- monoclinic HfO2(001) (aminated, bridging NH2: 3.8 nm⁻², bridging OH: 3.8 nm⁻²), reaction MoOCl4 → MoOCl3* + Cl*, 1.06 nm² cell: r2SCAN+rVV10 (remark: the saddle may be that of another motion; the slab has a lower form) Bader charge of the reacting Hf atom at the transition state 2.67 e, Bader charge of the reacting O atom at the transition state -1.19 e, Bader charge of the reacting Mo atom at the transition state 2.45 e, Bader charge of the reacting Cl atom at the transition state -0.59 e